Calculated properties

| Crystal | Space group | System | Functional | Result |
|---|---|---|---|---|
| copper (Cu) | Fm-3m | (111) cleavage with Zr replacing Cu atoms at the fracture plane, 4.52 Zr atoms/nm² (1 per 4 primitive surface cells), charge-neutral supercell, cleaved between atomic layers 2.06 Å apart | DFT-r2SCAN | rigid separation energy (at a rigid opening of 2.2 Å) 2.581 J/m²; rigid separation energy (rigidly separated, far apart) 2.830 J/m² |
| aluminum (Al) | Fm-3m | (111) cleavage with Li replacing Al atoms at the fracture plane, 3.63 Li atoms/nm² (1 per 4 primitive surface cells), charge-neutral supercell, cleaved between atomic layers 2.30 Å apart | DFT-r2SCAN | rigid separation energy (at a rigid opening of 0.25 Å) 0.143 J/m²; rigid separation energy (at a rigid opening of 0.45 Å) 0.375 J/m²; rigid separation energy (at a rigid opening of 0.49 Å) 0.426 J/m²; rigid separation energy (at a rigid opening of 0.65 Å) 0.625 J/m²; rigid separation energy (at a rigid opening of 0.9 Å) 0.900 J/m²; rigid separation energy (at a rigid opening of 1.4 Å) 1.285 J/m² |